Crystal  Symmetry  Case  Theory  Remark  Lowest optical phonon at the zone centre (negative if imaginary) [cm⁻¹]
K₄ZnP₂  R-3m, #166  +1% (0001) biaxial strain, out-of-plane dimension fixed  PBEsol  -  51.24
Hf₂W₃N₅  P-6m2, #187  -  PET-OMat-S (machine-learned potential)  -  53.82
La₅Sb₃  P6₃/mcm, #193  -  r2SCAN  -  53.66
TiVW  Imma, #74  -  PET-OMat-S (machine-learned potential)  -  114.2
LaAuO2  R-3m  -  PET-OMAD-S (machine-learned potential)  -  96.42
B3AlN2P2  P3m1  -  PBEsol  -  131.6
GaSc5N6  P-6m2  -  PET-MAD-S 1.6 (machine-learned potential)  -  129.0
ordered Ge₀.₂₅Si₀.₇₅  P2/m, #10  -  GFN1-xTB (tight binding)  -  71.29
MgTiO3  Cm  -  MACE-MPA-0 (machine-learned potential)  -  20.77
GaBNAs  P-6m2, #187  same cell size and shape as AlBNAs  PBE+D3(BJ)  doubtful  16.71
MoSi2-type FeAl2  I4/mmm  -  PBE  -  267.1
mackinawite (FeS)  P4/nmm  -  LDA  -  266.0
ordered HfS₀.₅Se₁.₅  P3m1, #156  +2% equibiaxial strain in (0001)  PBE+D3(BJ)  -  22.81
La₃GaN₄  Pm-3m, #221  -  MACE-MPA-0 (machine-learned potential)  -  -296.2
InBe₄Au₃  R3, #146  -  MACE-MPA-0 (machine-learned potential)  -  60.94
Cd₂MnS₂Se  P3m1, #156  -  SevenNet-l3i5 (machine-learned potential)  not the ground state  30.71